Calculated properties

## HfO2 (space group P42/nmc), +1% biaxial strain in the (110) plane
CHGNet 0.3.0+D3(BJ) (machine-learned potential) results
energy relative to the unstrained cell: 2.471 meV/atom
mean in-plane stress, positive in tension: 3.670 GPa

## platinum monogermanide (PtGe) (space group P6₃/mmc, #194)
PBEsol results
density of states within about 0.2 eV of the Fermi level: 0.430 states/eV per atom
mean Fermi velocity: 8.305 10⁵ m/s

## Zr₂Se₃S₃, two-dimensional (2D) nanosheet
LDA results
remark: doubtful
electron affinity: 5.0 eV

## Ti₂Ru₃RhAl₂ (space group P4/mmm, #123)
PET-OMAD-S (machine-learned potential) results
elastic constant C44: 93.38 GPa
Poisson's ratio (Hill average): 0.283
longitudinal speed of sound in a polycrystal: 6.320 km/s
transverse speed of sound in a polycrystal: 3.476 km/s
elastic Debye temperature: 481.9 K